Q: What does r2SCAN meta-GGA give for the Ti$_{\mathrm{Ga}}$-C$_{\mathrm{O}}$ associate in beta-Ga$_2$O$_3$ (charge -1, O position with CN 4 and d(O–Ga) = 1.87–2.07 Å, plus Ga position with CN 6 and d(Ga–O) = 1.94–2.07 Å) (remark: such values missed their lab check)?
A: The initial-state O 1s core-level binding-energy shift relative to the perfect crystal (single atom 2.2 Å from the defect center, lower value of the 2 inequivalent sites at that distance) is -0.77 eV, the initial-state chemical shift of the oxygen 1s binding energy, referenced to the perfect lattice, for the atom with the higher value of 2 distinct kinds lying 2.2 Å from the centre of the defect is -0.28 eV, the O 1s initial-state CLS (binding-energy scale, perfect-crystal reference) of one atom at a distance of 2.3 Å from the defect centre is -0.21 eV, the O 1s initial-state CLS (binding-energy scale, perfect-crystal reference) of one atom at a distance of 2.5 Å from the defect centre is -0.49 eV, the O 1s E$_B$(defective) − E$_B$(pristine), initial state only, single atom, 3rd highest value of 3 kinds of site at 3.1 Å from the defect centre is -0.80 eV and the oxygen 1s initial-state chemical shift in binding energy, referenced to the perfect lattice, for the atom with the 2nd highest value among 3 distinct kinds lying 3.1 Å from the centre of the defect is -0.67 eV.

Task: estimate the HSE06 hybrid DFT result for the H-decorated O vacancy close to the interface of HfO$_2$ on Si(001) (1.1 Å into amorphous HfO$_2$ from interface 1, the upper Si(001) face against HfO$_2$) (remark: one site in one model; one charge is only metastable; this method missed its lab check).
Answer: +1/0 trap level above the silicon valence band edge 1.53 eV

Task: estimate the HSE06 hybrid DFT result for P$_{\mathrm{Si}}$ in ZrSiO$_4$ (I4$_1$/amd, #141) (spin-polarized, total moment 1 μB at charge state -2 and 0 μB at charge state -3, not the lowest-energy structure but a metastable one at charge state -3) (remark: one charge is never the lowest (negative U); such barriers missed their lab check, and real ones can be far lower).
Answer: classical barrier for electron capture at charge state -2 (configuration-coordinate diagram) 0.18 eV and Marcus electron-capture barrier, q = -2 0.16 eV

Task: estimate the r²SCAN+rVV10 result for an individual tungsten adatom on a two-monolayer pseudomorphic zinc film on Cu(100) (remark: a lower site may have been missed; the adatom is metastable, as it's lower once it enters or rearranges the surface; the adatom is partly embedded, or the surface buckles under it; functionals disagree on its spin; the added element's arrangement is assumed).
Answer: energy change on exchange with a surface atom -2.732 eV